NaTm(SO4)2 in P21/m, at 300 K; r2SCAN; lattice thermal conductivity: 1.7 W/(m K); isotopically pure lattice thermal conductivity: 1.7 W/(m K); lattice thermal conductivity in 100 nm grains: 1.4 W/(m K); lattice thermal diffusivity: 0.77 mm²/s; isochoric heat capacity: 2.20 MJ/(m³ K); heat capacity weighted anharmonic linewidth percent of frequency: 4.2
tetragonal ordered SrTe$_{0.8}$S$_{0.2}$ in I4/mmm, tetragonal, p-type carriers; r2SCAN+SOC; Seebeck coefficient at 300 K (doping 1e+18 per cm³): 417 μV/K; Seebeck coefficient at 300 K (doping 1e+19 per cm³): 226 μV/K; Seebeck coefficient at 300 K (doping 1e+20 per cm³): 83 μV/K; Seebeck coefficient at 300 K (doping 1e+21 per cm³): 29 μV/K
CaAg2SnS4 in I-42m; r2SCAN+rVV10; percent change of axes for 1 percent of volume (a): -0.16; percent change of axes for 1 percent of volume (c): 1.32
Ca2NbWO6 in P21/c; r2SCAN+U; mean on site force constant (Ca): 113 N/m; mean on site force constant (Nb): 461 N/m; mean on site force constant (W): 402 N/m; mean on site force constant (O): 190 N/m